First-principles data

Task: estimate the rev-vdW-DF2 result for Ru(C2H5)Cp adsorbed on Ru(0001).
Answer: net QTAIM charge on the adsorbate -0.03 e, work function change upon adsorption at one adsorbate per 1.02 nm² -1.23 eV and top harmonic vibrational frequency of the adsorbed species 3161 cm^-1